First-principles data

Within PBEsol, a Nb_Ga center in digallium pentatelluride (Ga₂Te₅) (I4/m, No. 87) (25% Nb) is found to have a theoretical E_LUMO − E_HOMO of 0.000 eV. A Zr_Cd center in wurtzite-stannite Cu₂CdSiS₄ (1 in 4) was studied in Hartree-Fock, where its theoretical E_LUMO − E_HOMO equals 6.322 eV.